DFT results

Compound  Space group  System  Method  Remark  Result
Au  Fm-3m  freestanding 1.19-nm-thick (111)-oriented thin film, 5 atomic layers, with 6.8 H atoms/nm² adsorbed in an ordered layer on the top face  r²SCAN  the adsorbed layer is unstable against desorbing as molecules  relaxed interlayer spacing d_1,2 (layers numbered from the top) 2.492 Å; relaxed interlayer spacing d_2,3 (layers numbered from the top) 2.381 Å; relaxed interlayer spacing d_3,4 (layers numbered from the top) 2.370 Å
AuAl2  Fm-3m  freestanding 0.8-nm-thick (100)-oriented thin film, 5 atomic layers, both faces Al-terminated  r²SCAN  -  relaxed interlayer spacing d_1,2 (layers numbered from the top) 1.490 Å; relaxed interlayer spacing d_2,3 (layers numbered from the top) 1.493 Å; relaxed interlayer spacing d_3,4 (layers numbered from the top) 1.493 Å
Ru  P63/mmc  freestanding 1.17-nm-thick (10-10)-oriented thin film, 10 atomic layers, both faces Ru-terminated and cut 0.78 Å above the next layer, with 8.7 H atoms/nm² adsorbed in an ordered layer on the top face  r²SCAN  magnetic here, unlike the bulk, perhaps spuriously  relaxed interlayer spacing d_1,2 (layers numbered from the top) 0.740 Å; relaxed interlayer spacing d_2,3 (layers numbered from the top) 1.551 Å; relaxed interlayer spacing d_3,4 (layers numbered from the top) 0.752 Å
NbP  I41md  freestanding 0.67-nm-thick (100)-oriented thin film, 4 atomic layers, with 2.6 O atoms/nm² adsorbed in an ordered layer on the top face  r²SCAN  magnetic here, unlike the bulk, perhaps spuriously  relaxed interlayer spacing d_1,2 (layers numbered from the top) 1.591 Å; relaxed interlayer spacing d_2,3 (layers numbered from the top) 1.744 Å; relaxed interlayer spacing d_3,4 (layers numbered from the top) 1.545 Å
HfN  Fm-3m  freestanding 1.69-nm-thick (111)-oriented thin film, 13 atomic layers, both faces Hf-terminated  r²SCAN  magnetic here, unlike the bulk, perhaps spuriously  relaxed interlayer spacing d_1,2 (layers numbered from the top) 1.311 Å; relaxed interlayer spacing d_2,3 (layers numbered from the top) 1.230 Å; relaxed interlayer spacing d_3,4 (layers numbered from the top) 1.342 Å
TaP  I41md  freestanding 1.14-nm-thick (001)-oriented thin film, 8 atomic layers, unlike faces with the top one Ta-terminated, with 9 H atoms/nm² adsorbed in an ordered layer on the top face  r²SCAN  -  relaxed interlayer spacing d_1,2 (layers numbered from the top) 0.903 Å; relaxed interlayer spacing d_2,3 (layers numbered from the top) 1.893 Å; relaxed interlayer spacing d_3,4 (layers numbered from the top) 0.969 Å
CuAl2  I4/mcm  freestanding 0.75-nm-thick (101)-oriented thin film, 12 atomic layers, both faces Al-terminated and cut 0.34 Å above the next Cu layer, with 4.3 N atoms/nm² adsorbed in an ordered layer on the top face  r²SCAN  partly reconstructed from the ideal cut  relaxed interlayer spacing d_1,2 (layers numbered from the top) 0.223 Å; optimized spacing between atomic layers 2 and 3 counted from the top surface (negative since the layers have crossed) -0.427 Å; relaxed interlayer spacing d_3,4 (layers numbered from the top) 2.269 Å
Pd2Al3  P-3m1  freestanding 1.05-nm-thick (11-20)-oriented thin film, 5 atomic layers  r²SCAN  -  relaxed interlayer spacing d_1,2 (layers numbered from the top) 2.067 Å; relaxed interlayer spacing d_2,3 (layers numbered from the top) 2.108 Å; relaxed interlayer spacing d_3,4 (layers numbered from the top) 2.108 Å